Calculated properties

At the DFT-PBEsol level, YSc3AlN5 (Imm2, no. 44) ((010) biaxial strain, ε = +1.2%) shows a strain energy of 4.259 meV per atom and an average in-plane normal stress (+ tensile, − compressive) of 5.066 GPa. At the DFT (LDA) level, GaAlN2 (P3m1) (-2.4% biaxial strain in the (0001) plane) shows a strain energy of 18.95 meV per atom and an average in-plane normal stress (+ tensile, − compressive) of -12.31 GPa. According to PBE+D4, Sb2SeTe2 (R3m) (+1.6% biaxial strain in the (0001) plane) has a strain energy of 3.577 meV per atom and an average in-plane normal stress (+ tensile, − compressive) of 1.172 GPa. According to GFN1-xTB (tight binding), Co2PtNiSi4 (Pm) (-2% biaxial strain in the (001) plane) (remark: doubtful: it relaxed to a cell whose proportions differ from the given one's by over 8%) has a strain energy of 7.449 meV per atom and an average in-plane normal stress (+ tensile, − compressive) of -4.457 GPa. According to DFT-PBEsol, Cu2TlSe2O10 (C2/m, no. 12) (under biaxial strain of +3% in the (001) plane, other dimensions fixed) (remark: doubtful) has a strain energy of 2.976 meV per atom and an average in-plane normal stress (+ tensile, − compressive) of 1.566 GPa. At the DFT-PBE level, an atomically thin sheet of ZrPtS4 (εyy = +2%, other strain components zero, y in-plane and ⊥ shortest lattice vector) shows a strain energy of 1.910 meV per atom and a 2D uniaxial stress σ (positive in tension) of 0.930 N/m. According to rev-vdW-DF2, WMoSe2Te2 (P-6m2) (-2% uniaxial strain along [11-20]) has a strain energy of 4.591 meV per atom and a stress along the uniaxial loading direction (positive for tension) of -3.229 GPa. According to MACE-MPA-0 (machine-learned potential), Sn3SiO8 (R-3) (+0.8% biaxial strain in the (0001) plane) has a strain energy of 2.122 meV per atom and an average in-plane normal stress (+ tensile, − compressive) of 4.030 GPa. According to DFT (r2SCAN), BaSr2Ti3O9 (P-3m1, no. 164) ((0001) biaxial strain, ε = +0.5%) has a strain energy of 0.611 meV per atom and an average in-plane normal stress (+ tensile, − compressive) of 1.927 GPa. At the SevenNet-l3i5 (machine-learned potential) level, ordered NiGe0.25Si0.75 (R3, no. 146) ((0001) biaxial strain, ε = +1%) shows a strain energy of 0.893 meV per atom and an average in-plane normal stress (+ tensile, − compressive) of 1.166 GPa. At the rigid-ion Morse (force field) level, BaSrTi2O6 (P4mm, no. 99) (uniaxial strain ε = -1.6% along [110]) (remark: doubtful) shows a strain energy of 2.525 meV per atom and a stress along the uniaxial loading direction (positive for tension) of -4.096 GPa. According to DFT-PBE, TiCoSi (Pnma) (-3% uniaxial strain along [010]) has a strain energy of 7.608 meV per atom and a stress along the uniaxial loading direction (positive for tension) of -5.705 GPa. According to GFN1-xTB (tight binding), hcp Ru (P63/mmc) (-2.4% biaxial strain in the (11-20) plane) has a strain energy of 26.66 meV per atom and an average in-plane normal stress (+ tensile, − compressive) of -13.21 GPa. At the PET-OMat-S (machine-learned potential) level, Cr3P (I-42m, no. 121) ((110) biaxial strain, ε = -3%) shows a strain energy of 29.63 meV per atom and an average in-plane normal stress (+ tensile, − compressive) of -14.74 GPa. According to WC, NbP (I41md, no. 109) (under uniaxial strain of -3% in the [110] direction, other dimensions fixed) has a strain energy of 21.43 meV per atom and a stress along the uniaxial loading direction (positive for tension) of -15.11 GPa. At the DFT-PBE level, La4TeS3O4 (Cm) (+1% biaxial strain in the (100) plane) shows a strain energy of 1.511 meV per atom and an average in-plane normal stress (+ tensile, − compressive) of 1.271 GPa. At the MACE-MPA-0 (machine-learned potential) level, wurtzite InSb ((11-20) biaxial strain, ε = -0.5%) shows a strain energy of 0.379 meV per atom and an average in-plane normal stress (+ tensile, − compressive) of -0.335 GPa. According to PET-OMat-S (machine-learned potential), In2NP (P3m1) (+1.6% biaxial strain in the (10-10) plane) has a strain energy of 4.480 meV per atom and an average in-plane normal stress (+ tensile, − compressive) of 2.163 GPa. At the DFT (LDA) level, In2Ga2SeTe3 (Fmm2, no. 42) ((001) biaxial strain, ε = -0.75%) shows a strain energy of 0.890 meV per atom and an average in-plane normal stress (+ tensile, − compressive) of -0.613 GPa. According to PET-MAD-S 1.6 (machine-learned potential), Cs2LiAsI6 (P4/mmm, no. 123) ((001) biaxial strain, ε = +1%) has a strain energy of 0.775 meV per atom and an average in-plane normal stress (+ tensile, − compressive) of 0.300 GPa. At the DFT-PBE level, nitratine (NaNO3) (R-3c, no. 167) ((0001) biaxial strain, ε = +1.5%) shows a strain energy of 0.710 meV per atom and an average in-plane normal stress (+ tensile, − compressive) of 0.841 GPa. At the Stillinger-Weber (force field) level, 4H-ZnS ((0001) biaxial strain, ε = -4.5%) shows a strain energy of 49.77 meV per atom and an average in-plane normal stress (+ tensile, − compressive) of -11.86 GPa. At the rev-vdW-DF2 level, Cu2WS4 (P-42m, no. 111) ((001) biaxial strain, ε = -3%) shows a strain energy of 15.99 meV per atom and an average in-plane normal stress (+ tensile, − compressive) of -4.019 GPa. At the PET-OMat-S (machine-learned potential) level, beta-Sn (I41/amd) (+2% biaxial strain in the (001) plane, other dimensions held) shows a strain energy of 8.076 meV per atom and an average in-plane normal stress (+ tensile, − compressive) of 2.155 GPa.